ZrPd3In2 (#123) by r2SCAN -> Zr 4d projected DOS at the Fermi level (states/eV per Zr atom) 0.48, Pd 4d projected DOS at the Fermi level (states/eV per Pd atom) 0.12, In 5s projected DOS at the Fermi level (states/eV per In atom) 0.052, In 5p projected DOS at the Fermi level (states/eV per In atom) 0.26
Ca3Au2Ge3 (#63) by r2SCAN -> plasma energy ħω_p 3.32 eV, rms Fermi velocity ⟨v_F²⟩^(1/2) 5.22 ×10⁵ m/s, product of electrical resistivity ρ and carrier mean free path λ 24.3 ×10⁻¹⁶ Ω m², ħω_p,min 2.57 eV, maximum plasma frequency 4.19 eV, ρλ product along the best axis 16.2 ×10⁻¹⁶ Ω m²